Calculated properties

Within DFT (r2SCAN), the (110) In3Ag8 surface in C2/m (thickness t = 3.7 Å) is found to have a work function of 4.14 eV. A (110) film of Sr4RhAg2 (about 13 Å thick (on the ordered crystal's own axes), with Na for the outermost Sr) was studied in DFT (r2SCAN), where its work function equals 2.69 eV. Within PBEsol+SOC, the (100) surface of NpIr2Si2 in P4/nmm (4.1 Å film) (remark: not the ground state; doubtful: the run may have ended in a false, metastable or unconverged electronic or spin state) is found to have a work function of 3.71 eV. Within hybrid DFT (HSE06), the As_S defect (site 2 of 3) in a sheet of MoWS3Se (16.7% As substitution) (remark: doubtful) is found to have a work function of 5.83 eV. Within HISS, the (110) Al4Mg2Sr3 surface in C2/m (thickness t = 8.8 Å) is found to have a work function of 3.03 eV. the (110) Cu4Pd5W surface in P4/mmm (thickness t = 5.9 Å) was studied in r²SCAN+SOC, where its work function equals 4.87 eV. Within BEEF-vdW, the (11-20) CsCO3 surface in R-3c (thickness t = 11.9 Å) is found to have a work function of 6.21 eV. Within r²SCAN+rVV10, the (10-10) ZnPd2Y3 surface in P-3m1 (thickness t = 8.5 Å) is found to have a work function of 3.36 eV. the (001) RuV11 surface in Immm (thickness t = 6.2 Å) was studied in DFT-PBEsol, where its work function equals 4.89 eV. the (10-11) Al2PrSi2 surface in P-3m1 (thickness t = 6.4 Å) was studied in PBEsol+SOC, where its work function equals 3.71 eV. Within r²SCAN+SOC, the (110) surface of ScPt2In in P4/mmm (12.1 Å film) is found to have a work function of 4.29 eV. the (110) Sn6CuAu3Pd2 surface in C2/m (thickness t = 8.2 Å) was studied in DFT (r2SCAN), where its work function equals 4.50 eV. Within r²SCAN+SOC, the (101) AuZr4As surface in P4/mcc (thickness t = 8.4 Å) is found to have a work function of 3.63 eV. the (001) Al2CuAu6 surface in Fmmm (thickness t = 12.4 Å) was studied in HSEsol, where its work function equals 4.85 eV. Within DFT (r2SCAN), the (010) GaScY2N4 surface in C2/m (thickness t = 4.9 Å) is found to have a work function of 3.60 eV. the (001) In4BaGe2 surface in P42/mnm (thickness t = 6.7 Å) was studied in DFT-PBEsol, where its work function equals 3.89 eV. Within DFT (r2SCAN), a (100) film of LaPdSb2 (about 9 Å thick, with Bi for the outermost Sb) is found to have a work function of 3.71 eV. the (001) A15 Mo surface (thickness t = 10.6 Å) was studied in r²SCAN+SOC, where its work function equals 4.11 eV. Measurements on Mo (bcc, Im-3m) find a work function of 4.53 eV (single crystal, (001) face). Within DFT-PBEsol, the (110) BiCuCa surface in F-43m (thickness t = 9.3 Å) is found to have a work function of 3.23 eV. Within DFT-PBEsol, the (100) Sc2Ba2Sb2P surface in I4/mmm (thickness t = 7.4 Å) is found to have a work function of 3.00 eV. The (101) surface of AgCu5Zn4 in P4/mmm (11.4 Å film) was studied in r²SCAN+SOC, where its work function equals 4.22 eV. Within r²SCAN+SOC, the (100) surface of YZnGa3 in I4mm (12.5 Å film) is found to have a work function of 4.12 eV. Within hybrid DFT (HSE06), the (100) orthorhombic TiLaO3 surface (thickness t = 8.4 Å) is found to have a work function of 2.83 eV. Within r²SCAN+SOC, the (001) SnInZr surface in Cmcm (thickness t = 8.3 Å) is found to have a work function of 4.08 eV. A sheet of ZrSnSe4 in Pmn21 (2 layers) was studied in DFT (r2SCAN), where its work function equals 6.15 eV. the (100) CuAgBaSb2 surface in P4/nmm (thickness t = 4.7 Å) was studied in TM, where its work function equals 3.61 eV. Within hybrid DFT (HSE06), the (101) surface of CaNi4Sn2 in I4/mcm (8.1 Å film) is found to have a work function of 3.93 eV. the (001) AuZr2C surface in Cmcm (thickness t = 4.7 Å) was studied in DFT-PBEsol, where its work function equals 3.69 eV. A (10-10) film of HfRhAs (about 11 Å thick (on the ordered crystal's own axes), with Zr for the outermost Hf) was studied in rev-vdW-DF2, where its work function equals 3.61 eV. Within DFT (r2SCAN), the (110) Nb2Ti2CN3 surface in P4/mmm (thickness t = 10.8 Å) is found to have a work function of 3.02 eV. Within DFT-PBEsol, the (100) NiBaSi surface in P4/nmm (thickness t = 6.0 Å) is found to have a work function of 2.65 eV. the (010) Fe3Cr5 surface in Cmmm (thickness t = 7.9 Å) was studied in DFT (r2SCAN) (remark: doubtful: the cells may be in different spin or electronic states, so their differences needn't come from the stated change), where its work function equals 4.85 eV.